crystal & symmetry & case & theory & remark & result \\
\hline
4H-SiC & - & silicon–boron complex (Si_C–B_C), 4H polytype, charge 0, spin 1/2, on the quasi-cubic site of C and the quasi-cubic site of C, about C1 symmetry, nucleus: C with 4 Si at 1.88 to 1.89 Å, 3.11 Å from the atom with the most spin & DD-PBE0 on HSE06 geometries & - & ¹³C isotropic hyperfine parameter a_iso 19.8 MHz; anisotropic ¹³C HFC A_aniso (A∥ = A_iso + 2A_aniso) 5.34 MHz; Voronoi atomic spin population ρ 0.051 electrons \\
monoclinic ZrO2 & P21/c & Al on Zr's site next to C on O's site, charge 0, spin 1/2, on the O site with 3 Zr at a mean 2.09 Å, about C1 symmetry, nucleus: C with 1 O at 1.45 Å, 1 Al at 1.95 Å and 2 Zr at 2.22 to 2.78 Å, part of the defect and with the most spin & PBEsol on HSE06 geometries & this charge is never the stable one & ¹³C isotropic hyperfine parameter a_iso 64.4 MHz; anisotropic ¹³C HFC A_aniso (A∥ = A_iso + 2A_aniso) 59.3 MHz; Voronoi atomic spin population ρ 0.661 electrons \\
diamond (C) & - & beryllium substitutional, charge +1, spin 3/2, about Td symmetry, nucleus: C with 3 C at 1.51 Å and 1 Be at 1.70 Å, 1.7 Å from the atom with the most spin, mean of 4 alike & r2SCAN on HSE06 geometries & in a test radical the isotropic part was over 25% off the all-electron value & ¹³C isotropic hyperfine parameter a_iso 17.2 MHz; anisotropic ¹³C HFC A_aniso (A∥ = A_iso + 2A_aniso) 10.2 MHz \\
ZrHfO4 & Pc & tungsten–carbon complex (W_Hf–C_O), polar orthorhombic phase, Hf and Zr in alternate (001) planes, charge -1, spin 1/2, on the O site with 1 Hf and 2 Zr at a mean 2.11 Å, about C1 symmetry, nucleus: C with 1 W at 1.79 Å and 2 Zr at 2.15 to 2.22 Å, part of the defect, 1.79 Å from the atom with the most spin & HSE & - & ¹³C isotropic hyperfine parameter a_iso -13.7 MHz; anisotropic ¹³C HFC A_aniso (A∥ = A_iso + 2A_aniso) 4.77 MHz; Voronoi atomic spin population ρ -0.068 electrons; s-orbital spin population in the atom's PAW sphere -0.003 electrons; p-projected spin magnetization within the atom's PAW sphere -0.049 electrons \\
β-Ga2O3 & C2/m & C on O's site next to S on O's site, charge +1, spin 1/2, on the O site with 3 Ga at a mean 1.91 Å and the O site with 3 Ga at a mean 1.91 Å, about C1 symmetry, nucleus: C with 1 S at 1.75 Å and 2 Ga at 1.94 to 2.02 Å, part of the defect and with the most spin & r2SCAN on HSE06 geometries & this charge is never the stable one; in a test radical the isotropic part was over 25% off the all-electron value & ¹³C isotropic hyperfine parameter a_iso 142 MHz; anisotropic ¹³C HFC A_aniso (A∥ = A_iso + 2A_aniso) 62.1 MHz \\
c-BN & - & vacancy–carbon complex (V_B–C_B), charge +1, spin 3/2, about Cs symmetry, nucleus: C with 4 N at 1.45 to 1.52 Å, part of the defect, 4.08 Å from the atom with the most spin & PBEsol on HSE06 geometries & - & ¹³C isotropic hyperfine parameter a_iso -3.88 MHz; anisotropic ¹³C HFC A_aniso (A∥ = A_iso + 2A_aniso) 0.59 MHz; Voronoi atomic spin population ρ 0.000 electrons \\
wurtzite AlN & P6_3mc & zinc–carbon complex (Zn_Al–C_N), charge -1, spin 1/2, about C3v symmetry, nucleus: C with 3 Al at 1.91 Å and 1 Zn at 2.12 Å, part of the defect and with the most spin & r2SCAN on HSE06 geometries & in a test radical the isotropic part was over 25% off the all-electron value & ¹³C isotropic hyperfine parameter a_iso 66.1 MHz; anisotropic ¹³C HFC A_aniso (A∥ = A_iso + 2A_aniso) 52.2 MHz \\
monoclinic HfO2 & P2_1/c & lanthanum–carbon complex (La_Hf–C_O), charge 0, spin 1/2, on the O site with 4 Hf at a mean 2.20 Å, about C1 symmetry, nucleus: C with 1 O at 1.40 Å, 3 Hf at 2.13 to 2.49 Å and 1 La at 2.56 Å, part of the defect and with the most spin & r2SCAN on HSE06 geometries & in a test radical the isotropic part was over 25% off the all-electron value & ¹³C isotropic hyperfine parameter a_iso 88.4 MHz; anisotropic ¹³C HFC A_aniso (A∥ = A_iso + 2A_aniso) 57.6 MHz \\